Simulation summary

orthorhombic Ag2CdGeS4 [Pmn2_1]
functional: DFT (r2SCAN)
rms displacement of Ag along the a axis at 298 K: 0.206 angstrom
rms displacement of Ag along the b axis at 298 K: 0.175 angstrom
root mean square atomic displacement (Ag, ∥ c, 298 K): 0.169 angstrom
rms displacement of Cd along the a axis at 298 K: 0.140 angstrom
rms displacement of Cd along the b axis at 298 K: 0.151 angstrom
root mean square atomic displacement (Cd, ∥ c, 298 K): 0.146 angstrom

Zr(HPO3)2 [P-3]
functional: r2SCAN+rVV10
root mean square atomic displacement (O, ∥ c, 298 K): 0.178 angstrom
O RMS displacement ⊥ c at 298 K: 0.122 angstrom

triclinic K2CdSb(SH)S3 [P-1]
functional: r2SCAN+rVV10
rms displacement of Sb along the a axis at 298 K: 0.131 angstrom
rms displacement of Sb along the b axis at 298 K: 0.117 angstrom
root mean square atomic displacement (Sb, ∥ c, 298 K): 0.129 angstrom
rms displacement of H along the a axis at 298 K: 0.208 angstrom
rms displacement of H along the b axis at 298 K: 0.322 angstrom
root mean square atomic displacement (H, ∥ c, 298 K): 0.236 angstrom

Sr3GaRhO6 [R-3c]
functional: DFT (r2SCAN)
root mean square atomic displacement (O, ∥ c, 298 K): 0.089 angstrom
O RMS displacement ⊥ c at 298 K: 0.085 angstrom